First-principles data

Q: What does PBEsol on HSE06 bands + SOC give for InIrZrMg (space group F-43m) ((001) biaxial strain, ε = -1.5%)?
A: The directionally averaged electron mobility at 300 K is 40.73 cm²/Vs, the mean μe in the strained plane at 300 K is 43.41 cm²/Vs, the electron mobility μ⊥ (perpendicular to the strained plane, T = 300 K) is 35.35 cm²/Vs, the direction-averaged hole drift mobility at 300 K is 99.42 cm²/Vs, the average μh in the strain plane at 300 K is 105.2 cm²/Vs and the out-of-plane hole mobility at 300 K (normal to the strain plane) is 87.95 cm²/Vs.